Simulation summary

Within r2SCAN+SOC, Ag2CuSiTe4 (space group I-42m, #121) (+3% uniaxial strain along [001]) is found to have a DOS within ~0.2 eV of EF of 0.425 states/eV per atom, a strain energy of 2.582 meV/atom and a uniaxial stress (tension positive) of 1.022 GPa. Within WC, Ag4Zn2Ge (space group Cmmm) is found to have a calculated VBM–CBM gap of 0.00 eV. Ra2Be4As3P (space group Amm2, #38) was studied in hybrid DFT (HSE06), where its theoretical density equals 6.179 g/cm3, its average nearest-neighbor distance equals 2.508 Å, its lattice constant a equals 5.476 Å, its b-axis lattice constant equals 5.475 Å, its lattice parameter c equals 13.34 Å and its average bond length from P to its 4 closest atoms equals 2.250 Å. W4Ag (space group I4/m) was studied in DFT (r2SCAN), where its formation energy per atom equals 0.52 eV per atom. Within rVV10, Pd3TeS5 (space group Cm, #8) is found to have a DOS within ~0.4 eV of EF of 0.369 states/eV per atom, a VRH shear modulus G of 25.66 GPa, a Young's modulus E in the Hill approximation of 64.18 GPa, a max. Γ phonon freq. (computed cell) of 293.9 1/cm and a Poisson's ratio from the Hill-averaged bulk and shear moduli of 0.251. Within DFT (PBEsol), LiNaAl2S4 (space group I-4, #82) is found to have a conduction-band effective mass of 0.58 m0. Within DFT (PBEsol), CsAcTe2 (space group P6_3/mmc, #194) is found to have an elastic stiffness c33 of 39.78 GPa, an elastic stiffness c44 of 15.44 GPa, a Poisson's ratio from the Hill-averaged bulk and shear moduli of 0.274, a vL (polycrystal) of 2.711 km/s, a transverse wave speed cT in a polycrystalline solid of 1.512 km/s and a Debye temperature from elastic constants of 141.7 K. Tl2H2IBr3 (space group Fmm2, #42) was studied in DFT (r2SCAN), where its formation energy per atom equals -0.67 eV per atom. Rh2NiGe (space group P4/mmm, #123) was studied in DFT (r2SCAN), where its V/N equals 12.9 A^3/atom. Within HSEsol, Rb2Te5 (space group C2/m, #12) is found to have a calculated VBM–CBM gap of 0.83 eV. Ga3SiCN3 (space group Pm, #6) was studied in r2SCAN+D3(BJ)-ATM, where its softest optical mode frequency at q = 0 (negative if unstable) equals 147.8 1/cm, its average ε∞ equals 5.593 and its isotropically averaged refractive index n(λ → ∞) equals 2.365. Fe2Mn2Al (space group R-3m) was studied in PET-OMat-S (machine-learned potential), where its bulk elastic modulus equals 151 GPa.